Simulation summary

crystal & system & functional & remark & result \\
\hline
a-SiO2 surface with an areal OH density of 4.1 × 10¹⁴ cm⁻² & reaction O-H* + O-GeBr3* → (O)2GeBr2* + HBr (later ligand exchange; following O-H* + GeBr4 → O-GeBr3* + HBr; the grafted Ge is bonded to one O of the surface), A_cell = 1.45 nm² & HSE06-D3(BJ)//r2SCAN+rVV10 & not checked against measurements; one patch of a glass that a learned potential made & ΔE_rxn (to separated products) 1.08 eV; E_adsorbed products − E_reactants, before desorption 0.80 eV; desorption energy of the gas-phase product 0.28 eV \\
SiCl3N(C(CH3)(NCH3))(CH3)* → SiCl2N(C(CH3)(NCH3))(CH3)* + Cl* over NiSi(010), Ni/Si termination, axes b < a < c & - & rev-vdW-DF2 & not checked against measurements; a lower, chelated state may have been missed & ΔEr (each adsorbed species calculated separately) -1.20 eV \\
elementary step TiF4(ads) + SiI3(ads) → TiF3(ads) + SiFI3(ads) on Si-terminated C49 TiSi2(021) (a < c < b axis setting) & - & optB88-vdW//rev-vdW-DF2 & this method puts whole depositions too far uphill; the surface itself rearranges; an adsorbate has partly split & ΔEr (each adsorbed species calculated separately) 0.02 eV \\
non-crystalline LaAlO3 & reaction Al-O + HF → Al-F + H-O of one molecule with one Al-O bond, single site picked for low TS energy, d(Al–O) = 1.76 Å, attacked Al coordination 4 O, leaving O coordination 1 Al + 3 La, angles to the bond at that O = 84°, 123°, 131° & rev-vdW-DF2 on r2SCAN+rVV10 geometries & the same calculation in r2SCAN+rVV10 missed its lab check on reaction energies; a learned potential made the glass; other bonds change too; the search is unsure in glasses with a metal; the molecule falls apart with no barrier; the attacked bond doesn't fully break & ΔE_rxn (vs. free molecule + empty glass, negative = favourable) -1.69 eV \\
amorphous SiBCN with 8% H (modelled as Si28B24N54C8H10) & reaction Si-N + HBr → Si-Br + H-N of one molecule with one Si-N bond, at one 1.66 Å bond picked as typical, with the attacked Si bonded to 3 N and 1 C, and the leaving N to 1 B and 1 Si at an angle of 144° to the bond & r2SCAN on r2SCAN+rVV10 geometries & the same calculation in r2SCAN+rVV10 missed its lab check on reaction energies; the glass is a bond-switching model; other bonds change too; this glass's gap and easiest reactions may be those of defects; the molecule splits at another bond first; the attacked bond doesn't fully break & ΔE_rxn (vs. free molecule + empty glass, negative = favourable) 2.98 eV \\
non-crystalline Y2O3 & reaction Y-O + HCl → Y-Cl + H-O of one molecule with one Y-O bond, arithmetic mean across 3 typical bonds & r2SCAN+rVV10 & this method missed its lab check on reaction energies; a learned potential made the glass; the search is unsure in glasses with a metal; at some sites the attacked bond doesn't fully break; at some sites it includes a lasting rearrangement of the glass & ΔE_rxn (vs. free molecule + empty glass, negative = favourable) -0.51 eV \\
bare Si0.5Ge0.5(100) with buckled dimers (p(2×2)) & etch step (*Ge)(*GeF)(*Si)SiF → (*Ge)(*Si)SiF2 + *Ge (F moving from its neighbour; once the site has reacted with 1 F2), A_cell = 1.22 nm² & HSE06-D3(BJ)//r2SCAN+rVV10 & not checked against measurements; one random arrangement of the alloy & reaction energy 0.13 eV \\
CH3CHCH3* → CH3CHCH2* + H* on Al/Cu-terminated θ-CuAl2(101) & - & r2SCAN+rVV10//rev-vdW-DF2 & not checked against measurements & ΔEr (each adsorbed species calculated separately) 0.65 eV \\
the reaction C2H5* → CH3* + CH2* on Co/Si-terminated CoSi2(110) & - & rev-vdW-DF2 & not checked against measurements & ΔEr (each adsorbed species calculated separately) -0.23 eV \\
non-crystalline La2Hf2O7 & reaction Hf-O + NH3 → Hf-NH2 + H-O of one molecule with one Hf-O bond, single site picked for low TS energy, d(Hf–O) = 2.03 Å, attacked Hf coordination 6 O, leaving O coordination 1 Hf + 3 La, angles to the bond at that O = 87°, 95°, 96° & r2SCAN+rVV10 & this method missed its lab check on reaction energies; a learned potential made the glass; other bonds change too; the search is unsure in glasses with a metal; the attacked bond doesn't fully break & ΔE_rxn (vs. free molecule + empty glass, negative = favourable) 0.31 eV \\
amorphous Nb2O5 & reaction Nb-O + H2S → Nb-SH + H-O of one molecule with one Nb-O bond, at one 2.01 Å bond picked for a low transition state, with the attacked Nb bonded to 5 O, and the leaving O to 2 Nb at an angle of 151° to the bond & rev-vdW-DF2 on r2SCAN+rVV10 geometries & the same calculation in r2SCAN+rVV10 missed its lab check on reaction energies; a learned potential made the glass; other bonds change too; the search is unsure in glasses with a metal; the attacked bond doesn't fully break & ΔE_rxn (vs. free molecule + empty glass, negative = favourable) -0.36 eV \\
reaction MoBr4* + H* → MoBr3* + HBr* on Si-terminated Mo5Si3(110) & - & r2SCAN+rVV10//rev-vdW-DF2 & this method puts whole depositions too far uphill & ΔEr (each adsorbed species calculated separately) -0.14 eV \\
the reaction cyclo[C(CF3)CHC(CF3)OSiO]* → SiOC(CF3)(CHC(CF3)(O))* on Ir(111) & - & rev-vdW-DF2 & not checked against measurements & ΔEr (each adsorbed species calculated separately) 0.25 eV \\
the reaction SiH3CH3* → CH3* + SiH3* on Si-terminated NiSi2(111) precovered with 1.7 PF3 per nm² & 1.15 nm² cell & r2SCAN+rVV10//rev-vdW-DF2 & not checked against measurements; an adsorbed state may be short-lived & ΔEr (each adsorbed species calculated separately) -1.10 eV \\
surface step H2O* + I* → HI* + OH* on the Mo/Si-terminated (110) surface of tetragonal MoSi2 & - & optB88-vdW//rev-vdW-DF2 & not checked against measurements & ΔEr (each adsorbed species calculated separately) 0.82 eV \\
HCOOH(ads) → COOH(ads) + H(ads) on Ru(10-15) at a PhEt precoverage of 1.8 nm⁻² & 1.69 nm² cell, PhEt: ethylbenzene & r2SCAN+rVV10//rev-vdW-DF2 & not checked against measurements; an adsorbed state may be short-lived & ΔEr (each adsorbed species calculated separately) -0.64 eV \\